| Crystal | Space group | Case | Theory | Volume [Å3/atom] |
|---|---|---|---|---|
| NaN3 | R-3m | +1% uniaxial strain along [0001] | PET-OMAD-S (machine-learned potential) | 14.7 |